{"formula": "TlV6S8", "sg": "P-3", "xc": "DFT-LDA", "ΔEf [eV atom⁻¹]": -1.12}
{"formula": "BaSeO3", "sg": "P21/m", "xc": "r2SCAN meta-GGA", "ΔEf [eV atom⁻¹]": -2.07, "measured": "formation enthalpy = -249.31 kcal/mol (298 K, reaction calorimetry)"}
{"formula": "Cr2AsP", "sg": "Pmma", "xc": "r2SCAN meta-GGA", "ΔEf [eV atom⁻¹]": -0.46}
{"formula": "cristobalite-type boron arsenate", "xc": "r2SCAN meta-GGA", "ΔEf [eV atom⁻¹]": -1.80}